First-principles data

r2SCAN+rVV10 gives CuScS<sub>2</sub> in P-3m1, #164 a volumetric mass density of 3.90 g/cm³, a formation energy with respect to competing phases of 101 meV atom⁻¹ and a cohesive energy (E<sub>coh</sub>) of 5.02 eV/atom.
DFT-r2SCAN gives ZrNb<sub>2</sub>N<sub>3</sub> in P6<sub>3</sub>/mmc, #194 a shear elastic modulus of 151 GPa and a modulus of elasticity of 388 GPa.
G₀W₀@r2SCAN (with r2SCAN's spin-orbit coupling added) predicts that MgZn3Te4 in P-43m has a calculated direct bandgap E<sub>g</sub>,dir (G0W0 with SOC) of 2.43 eV and a calculated G₀W₀+SOC gap difference E<sub>g</sub>(direct) − E<sub>g</sub>(fundamental) of 0.00 eV.
DFT-r2SCAN predicts that RbZr<sub>2</sub>O<sub>2</sub>N in P6<sub>3</sub>/mmc, #194 has an incompressibility of 143 GPa.
DFT-r2SCAN gives KSc<sub>29</sub>Zr<sub>6</sub>As<sub>28</sub>Te<sub>14</sub> in P-3, #147 a volumetric mass density of 4.81 g/cm³, a formation energy with respect to competing phases of 28 meV atom⁻¹, a cohesive energy (E<sub>coh</sub>) of 4.84 eV/atom and a DOS at the Fermi level of 0.15 per eV per atom.
revTPSS predicts that FeTiN<sub>2</sub> in Fd-3m, #227 has a largest atomic magnetic moment of 3.37 μB, a magnetization of 1.22 T, a modulus of the electron spin polarization P(E<sub>F</sub>) of 78 % and a ferromagnetic stabilization energy relative to the lowest competing magnetic order of 8 meV per magnetic atom.
DFT-HSE06 gives CaZn<sub>2</sub>N<sub>2</sub> in P-3m1, #164 a ΔH<sub>f</sub> of -0.40 eV/atom.
r2SCAN+rVV10 predicts that KCa<sub>2</sub>La<sub>5</sub>Eu<sub>4</sub> in P-3m1, #164 has an incompressibility of 17 GPa.